DFT results

Calculations on Yb3TaO6 (ytterbium tantalum oxide) [C2/m] with r2SCAN yield a maximum ρλ over the transport axes of 151 ×10⁻¹⁶ Ω m² and a current spin polarisation P of -100 %.

Calculations on the Ca-Ag-Al compound Ca2Ag4Al5 [Fmmm] with r2SCAN yield a maximum ρλ over the transport axes of 33.9 ×10⁻¹⁶ Ω m².